ordered TiSnS0.5Se3.5 (Cm), 2D form, 2 ML by DFT-LDA (remark: doubtful) → WF 6.00 eV
MgHf3N (Cmcm), (110) surface, 12.5 Å film by HSE06 hybrid DFT → WF 3.24 eV